Computed values

formula  symmetry  theory  result
Li2CoFe3O6  C2  r2SCAN+U  largest atomic magnetic moment 3.96 Bohr magnetons; magnetization 0.00 T; FM stabilisation energy against the most favourable competing order -35 meV per magnetic atom
Br<sub>6</sub>GeK<sub>2</sub>  P-3m1, No. 164  rev-vdW-DF2  volume 31.4 Å^3/atom